First-principles data

compound, symmetry, functional, result
Fe2W2O9, I4/m, r2SCAN+U, energy of formation -1.91 eV per atom
CsBaInTe3, Cmcm, GGA-PBE, volume 47.5 Å³ per atom
Na2MgSi5O12, C2, r²SCAN, energy of formation -2.87 eV per atom
NaLaHf2O6, Fm-3m, r2SCAN+rVV10, net moment 0.00 μB per atom